DFT results

MACE-MPA-0 (machine-learned potential) gives Ge₅Si₇C₄ (Pm) (+1% [001] uniaxial strain) an average volume per atom of 15.7 A^3/atom.